Computed values

formula & symmetry & case & functional & mean distance to the nearest neighbour [Å] & shortest distance from Cs to its first shell of neighbours [Å] & longest distance from Cs to its first shell of neighbours [Å] \\
\hline
anti-CdCl2-type cesium monoxide & R-3m & -3.6% biaxial strain in the (0001) plane, other dimensions held & GGA-PBEsol & 2.779 & 2.779 & 2.779 \\